MgO (space group Fm-3m), F on O's site next to a vacancy of Mg by PBE0 -> (+2/+1) CTL above the VBM 0.38 eV, (+1/0) CTL above the VBM 0.66 eV, (0/-1) CTL above the VBM 1.13 eV